DFT results

We ran ωB97M-V//ωB97X-D3(BJ) on the gas-phase dissociation VH(vinyl)3⁺ (rearranged) → V(vinyl)3⁺ (rearranged) + H (remark: not checked against measurements) and found that its dissociation energy (T = 0 K) is 4.38 eV.

We ran rev-vdW-DF2//r²SCAN+rVV10 on the reaction TaCl5 → TaCl4* + Cl* (dissociative adsorption) on bare monoclinic HfO2(-111) (1.31 nm² cell) (remark: not checked against measurements) and found that its E(pre-reaction complex) − E(surface) − E(gas-phase reactant) is -3.05 eV, its reaction energy relative to the separated reactants is -3.15 eV and its ΔE_rxn relative to the separated reactants, best site found is -3.37 eV.

When the V_Al–Cl complex in vanadium aluminum carbide [P63/mmc] (Cl at a site neighboring 3 V) is calculated with DFT (r2SCAN), the ħω_min of the three Cl normal modes (frozen host) is 32 meV, the ħω_2 of Cl in the frozen host (ω_1 ≤ ω_2 ≤ ω_3) is 32 meV and the highest of the three localised-mode energies of chlorine (frozen host) is 38 meV.

We ran hybrid DFT (HSE06) on Al on Y's site next to Ge on Y's site in cubic Y2O3 [Ia-3] (charge 0, spin 1/2, on the Y site with 6 O at a mean 2.28 Å and the Y site with 6 O at a mean 2.28 Å, about C1 symmetry, nucleus: O with 1 Ge at 1.86 Å and 3 Y at 2.36 to 2.47 Å, 1.86 Å from the atom with the most spin) (remark: this charge is never the stable one) and found that its spin-up minus spin-down p occupation in the atom's PAW sphere is 0.048 electrons.

We ran DFT (r2SCAN) on cobalt aluminide [Pm-3m] ([100] tensile deformation with full transverse and shear relaxation) (remark: run without spin, though a magnetic state lies lower at the highest stress; past the first instability in r2SCAN) and found that its lowest phonon frequency at 27.5% tensile strain (small-supercell wavevectors, translational modes excluded, negative if imaginary) is -0.97 THz, its lowest phonon frequency at 30% tensile strain (small-supercell wavevectors, translational modes excluded, negative if imaginary) is -1.61 THz, its lowest phonon frequency at 35% tensile strain (small-supercell wavevectors, translational modes excluded, negative if imaginary) is -2.42 THz and its lowest phonon frequency at 55% tensile strain (small-supercell wavevectors, translational modes excluded, negative if imaginary) is -5.28 THz.

We ran TASK on r²SCAN+rVV10 geometries on a short-circuited Ru(0001)/HfO2(111)/Ru(0001) capacitor with a polar Pca2_1 film (6 cation planes thick, hcp Ru strained to fit the film, abrupt single-domain model, polarization counted from cubic fluorite, with 1/2 N added for each outermost cation at its top interface) (remark: not checked against measurements) and found that its up-minus-down polarization difference in n-type SBH, averaged over both electrodes is -0.08 eV.

We ran DD-PBE0 + transition-state theory with r²SCAN prefactors on H_i in a-In-Ti-O (In:Ti = 5:1) (sample #4, 155 atoms) (remark: a learned potential made the glass; the activation energy is too high, to judge by measurements on In-Ga-Zn oxides) and found that its log D (base 10, D in cm²/s) for the +1 charge state at 100 °C is -15.1, its log D (base 10, D in cm²/s) for the +1 charge state at 200 °C is -12.2, its log D (base 10, D in cm²/s) for the +1 charge state at 300 °C is -10.3 and its log D (base 10, D in cm²/s) for the +1 charge state at 400 °C is -9.1.

When nitrogen incorporated in place of oxygen in an amorphous oxide of In, Ga and Zn in the atomic ratio 1:2:1 (O site originally coordinated by two Ga at 1.82 and 1.87 Å and one In at 2.08 Å) is calculated with HSE06 (relaxed in HSE06) (remark: a learned potential made the glass; not checked against measurements, and a related check on crystals missed; the RPA puts such levels lower in energy; one site in one model; includes a lasting rearrangement of the glass), the (1-/1+) defect level below the bottom of the conduction band is 0.99 eV.

When o-HfO2 (Pca2_1) anion-codoped with N (3.12% of the anion sites) and F (3.12% of the anion sites) (polarization flipped uniformly in a stress-free Hf32O60N2F2 cell, Pbcm route with oxygen moving to the other side of the cation planes) is calculated with HSE06 on r²SCAN+rVV10 geometries, the calculated energy gap (at the transition state) is 5.33 eV.

When a defect pair of Be at the Si position and P at the C position in 4H-silicon carbide [P63mc] (lowest-energy configuration for each charge state) is calculated with HSEsol (remark: the spin is unsure; not checked against measurements), the (0/1+) defect level above the top of the valence band is 0.22 eV, the pressure derivative of the (+1/0) level position above the valence-band maximum is 8 meV/GPa and the d[E_C − ε(+1/0)]/dP is -6 meV/GPa.

We ran DD-RSH-CAM on Be at the Ce position in fluorite ceria (remark: r2SCAN misplaces the host's 4f levels; a charge may not be stable) and found that its (3+/4+) defect level above the top of the valence band is 1.55 eV, its (3+/4+) defect level below the bottom of the conduction band is 3.58 eV, its (2+/3+) defect level above the top of the valence band is 1.78 eV and its (2+/3+) defect level below the bottom of the conduction band is 3.36 eV.

When a monolayer of SnS-type SnSiS2 whose upper sublayer holds Si and S and whose lower sublayer holds Sn and S (polar initial guess, then relaxed) is calculated with PBEsol with spin-orbit coupling (remark: not checked against measurements; another form is lower than the polar one), the calculated energy gap is 0.72 eV.

When Sn on In's site next to Zn on In's site in bixbyite In2O3 [Ia-3] (charge 0, on the In site with 6 O at 2.13 to 2.23 Å and the In site with 6 O at 2.18 Å, atom: Zn with 6 O at 2.05 to 2.41 Å, part of the defect) is calculated with PBEsol ΔSCF on r²SCAN geometries (remark: such values missed their lab check, which had only other elements), the Zn 2p core-level binding energy shift relative to substitutional Zn on the In site in charge state -1 is 0.49 eV.

We ran DFT (r2SCAN) on the V_Mo–N complex in dimolybdenum carbide [Pbcn] (5 Mo neighboring N, off-lattice displacement of host C, counting the cost of forming the vacancy, N and Mo chemical potentials from gas-phase N2 and elemental Mo) (remark: not checked against measurements) and found that its solution energy E_sol excluding zero-point energy is 2.13 eV and its zero-point-corrected energy of solution ΔE_sol is 2.15 eV.

We ran DFT (r2SCAN) on Pd at the W position in tungsten carbide [P-6m2] and found that its Pd Bader charge is 0.18 e, its Pd site moment, m(Pd) is 0 Bohr magnetons, its relaxation volume is 0.8 Å³, its minimum Pd-C distance is 2.29 Å and its minimum Pd-W distance is 2.82 Å.

When a metal-ferroelectric-metal stack of (001)-oriented P4mm PbTiO3 and Pt(001) electrodes at zero bias (thickness 17 cation planes, PbO ends, fcc Pt electrodes strained to the ferroelectric, ideal sharp monodomain model, complete Ba replacement of the top interface's outermost cations, P pointing away from the top interface) is calculated with LDA on r²SCAN+rVV10 geometries (remark: the same calculation in HSE06 missed its lab check), the electron barrier Φ_e at the interface with negative bound polarization charge is 1.21 eV, the Schottky barrier for electrons Φ_Bn (P toward the contact) is 0.69 eV, the hole barrier height for polarization directed away from the interface is 0.42 eV and the hole barrier height for polarization directed toward the interface is 0.94 eV.